Simulation summary

1. orthorhombic Ca2FeGaO5 (calcium iron gallium oxide) [Ima2, orthorhombic]: DFT (r2SCAN) largest atomic moment 3.76 μB, magnetisation 0.00 T, lead of parallel spins over the best other order -227 meV per magnetic atom
2. orthorhombic VMoCr2Ge (vanadium molybdenum chromium germanide) [Amm2, orthorhombic]: DFT (r2SCAN) magnetic moment 0.0 μB per atom
3. Mg3ScBN4 [Cmcm]: DFT (r2SCAN) volume 11 Å³ per atom
4. monoclinic NdC4SeI [Pm, monoclinic], spin-unpolarized: r2SCAN+rVV10 formation energy -0.8 eV per atom